First-principles data

CH<sub>3</sub>CCH<sub>2</sub>* on N/Ti-terminated TiN(100) by optB88-vdW//rev-vdW-DF2 (remark: the same calculation in rev-vdW-DF2 missed its lab check) => formation energy (reference species: CH<sub>4</sub>(g), H<sub>2</sub>(g)) 2.95 eV
Co(CO)<sub>3</sub> adsorbed on the Si-terminated CoSi<sub>2</sub>(111) surface pre-covered by 2.7 O nm⁻², lateral cell area: 1.12 nm² by optB88-vdW//rev-vdW-DF2 (remark: the same calculation in rev-vdW-DF2 missed its lab check on clean surfaces; the surface itself rearranges) => formation energy w.r.t. Co(s) + CH<sub>4</sub>(g) + H<sub>2</sub>O(g) + H<sub>2</sub>(g) 3.84 eV
amorphous indium zinc oxide with an atomic In:Zn ratio of 1:3, O atom (bonded to 1 In and 3 Zn at 1.91 to 2.22 Å), defect-free, melt-quenched sample 3 by LAK on r²SCAN geometries (remark: such values missed their lab check; a learned potential made the glass) => NQCC C_Q for ¹⁷O 1.28 MHz
clean cobalt (0001) surface, reaction CoCp2 → C10H9Co* + H* (by C-H scission; CoCp2 = bis(cyclopentadienyl)cobalt) at a full inhibitor layer of aniline (bound by aniline → C6H6N* + ½ H2; 2.0 per nm²), less one molecule per cell,, slab cell with a surface area of 1.47 nm² by r²SCAN+rVV10 (remark: an unconfirmed saddle) => transition-state Bader charge of the reacting Co atom 0.03 e, transition-state Bader charge of the reacting C atom -0.20 e, transition-state Bader charge of the reacting H atom -0.05 e
gas-phase dissociative ionization e⁻ + BCl2(OMe) → BCl2 + OCH3⁺ (rearranged) + 2 e⁻ by CCSD(T)//ωB97X-D3(BJ) (remark: not checked against measurements) => thermochemical onset at 0 K 13.00 eV
MoO<sub>2</sub>(NH<sub>2</sub>)Cl* decomposition to MoO<sub>2</sub>(NH)Cl* + H* over Mo/N-terminated β-Mo<sub>2</sub>N(001) by optB88-vdW//rev-vdW-DF2 (remark: this method puts whole depositions too far uphill; the program warned about an electronic state) => ΔE of reaction with adsorbates at infinite separation 0.50 eV
wurtzite AlN with 12.5% Mg and 12.5% Hf on the cation sublattice, fully relaxed, single Al<sub>36</sub>Mg<sub>6</sub>Hf<sub>6</sub>N<sub>48</sub> SQS by r²SCAN+rVV10 => average Z*<sub>Born</sub>(N) for directions perpendicular to c -2.60 e, mean Z*<sub>33</sub> of N (3 ∥ c) -2.81 e
rutile SnO2 (P42/mnm), vacancy of Sn next to interstitial H, charge -2, spin 1/2, about C1 symmetry, nucleus: Sn with 6 O at 2.06 to 2.08 Å, 3.58 Å from the atom with the most spin by PBEsol on HSE06 geometries (remark: the isotropic part lacks core polarization) => isotropic component of the tin-119 hyperfine tensor 30.6 MHz, A<sub>dip</sub>(¹¹⁹Sn) (A∥ = A<sub>iso</sub> + 2A_dip) -0.82 MHz
the reaction C2H5* → C2H4* + H* on Al-terminated γ-TiAl(110) by harmonic transition-state theory on optB88-vdW//rev-vdW-DF2 (remark: the same calculation in rev-vdW-DF2 missed its lab check on barriers) => log10(k<sub>f</sub>/s⁻¹) at 200 °C 2.9, log10(k<sub>f</sub>/s⁻¹) at 300 °C 4.6, log10(k<sub>f</sub>/s⁻¹) at 400 °C 5.7, log10 of the reverse rate constant in s⁻¹ at 300 °C, per site at unit coverages 7.9
RhAl (Pm-3m), randomly located oxygen interstitial defects (O_i), defect-to-lattice-site ratio 11.8:100 by PBEsol (remark: not fully relaxed) => DOS at E<sub>F</sub> 0.31 states/(eV atom)
Si (Fd-3m) with Sb on 0.781% of the Si sites (3.9×10²⁰ cm⁻³), periodic array of neutral dopants, at the undoped r2SCAN lattice, no spin-orbit coupling by LAK on r²SCAN geometries (remark: not checked against measurements) => electron Fermi energy referenced to the conduction band edge 0.156 eV
the gas-phase dissociative ionization e⁻ + SiH(NH2) → SiH⁺ + NH2 + 2 e⁻ by B2GP-PLYP-D3(BJ)//ωB97X-D3(BJ) (remark: not checked against measurements) => thermochemical onset at 0 K 12.33 eV
Si–N scission reaction between F⁻ and a water-solvated silicon nitride cluster (Si(OH)<sub>3</sub>-N(SiH<sub>3</sub>)<sub>2</sub>), 3 additional explicit water molecules, 1 M etchant, associative mechanism by ωB97M-V/SMD//B3LYP-D4 (remark: this method missed its lab check; ωB97M-V's Si-N barriers are far below those from measured etch rates) => largest free energy barrier at 25 °C measured from the reactants or any preceding minimum 80.1 kJ/mol, log10(k<sub>Eyring</sub>/s⁻¹) per bond at 25 °C with 1 mol/L etchant -1.2, per-bond log_10(k<sub>TST</sub>/L mol⁻¹ s⁻¹) at 25 °C in the dilute limit -1.2
CoCp(CO)2 adsorbed on fluorinated wurtzite ZnO(10-10), with 11.9 F per nm², coverage 0.75 per nm², intact by rev-vdW-DF2//r²SCAN+rVV10 (remark: not checked against measurements; the surface is metastable, as it has a lower form; a bond of the surface opens) => E<sub>ad</sub> (negative values indicate attraction to the surface) -1.13 eV
free-standing (100) slab of polar orthorhombic (Pca21) Hf<sub>0.5</sub>Zr<sub>0.5</sub>O<sub>2</sub> with 6 cation layers, c as the polar axis, Hf and Zr alternating plane by plane, 1 O removed from each face of the 26 Å² slab cell with 2 Cl added for each one by HSE06 on r²SCAN+rVV10 geometries (remark: not checked against measurements) => surface energy (mean of both faces, relative to the crystal and free HCl and H2O at 0 K) 1.03 J/m2, energy measured from bulk monoclinic (P21/c) and reservoirs of free HCl and H<sub>2</sub>O at 0 K 340.5 meV per cation, bulk energy of the parent phase with respect to monoclinic P21/c bulk 66.5 meV per cation, formation energy of the Cl-substituted slab from the clean slab and HCl with loss of H<sub>2</sub>O, per O replaced by 2 Cl (negative if favourable) -0.662 eV, vacuum-level shift on going from the negatively to the positively polarised face -0.33 eV, change in ionization potential relative to the bare film (from the bulk VBM, averaged over both surfaces) 1.32 eV
the gas-phase reaction NbF5(PMe3) → NbF5 + PMe3 by CCSD(T)//PBE0-D3(BJ) (remark: not checked against measurements) => reaction enthalpy for bond cleavage at 298 K 113.0 kJ/mol